## diamond-cubic Ge (space group Fd-3m), Br on Ge's site, charge +1
PBEsol results
remark: rough, as its electronic state depends on the k-points; the host's gap nearly or wholly closes in this functional
stretching force constant between Br and Ge (the 4 nearest Ge): 0.9 eV/Å²